Calculations on LaThPt4Si4 (Cmmm) with SevenNet-l3i5 (machine-learned potential) yield a shear modulus (Hill average) of 38.92 GPa, a Young's modulus (Hill average) of 107.1 GPa, a highest zone-centre vibration of the computed cell of 377.0 cm⁻¹, an energy of mixing from ThPt2Si2 and LaPt2Si2 in the I4/mmm structure of 0.908 meV/atom, a Poisson's ratio (Hill average) of 0.376 and a longitudinal speed of sound in a polycrystal of 4.138 km/s.

Calculations on V2Ru (Cmcm, no. 63) with MACE-MPA-0 (machine-learned potential) yield a volume of 14 Å³/atom.

With PET-OMat-S (machine-learned potential), we obtain for neutral Vac_Pt (site 2 of 5) in ordered PtS0.8SeTe0.2 (P3m1, no. 156) (45-atom cell, from the pure elements) (remark: doubtful: it includes the strain energy of another functional's geometry) a formation energy of 3.5 eV.

Calculations on Co_Cu in LaCu2Al3 (P6/mmm, no. 191) (1 in 18) with SevenNet-0 (machine-learned potential) yield a substitution energy of -0.2 eV.